Within r²SCAN+rVV10, the InGaP2(112) [P-4m2] [zincblende (110)]/SiGe(110) [F-43m] interface, lattice match 2 is found to have an ideal work of separation of 2.46 J/m^2, a min. cross-interface atomic distance of 2.27 Å and a potential step due to the interface dipole of -0.32 eV. Fd-3m HfW2(111) on Pnnm FeSe2(010) was studied in r²SCAN+rVV10 (remark: this method failed a lab check: work of separation), where its work of separation W_sep equals 3.49 J/m^2.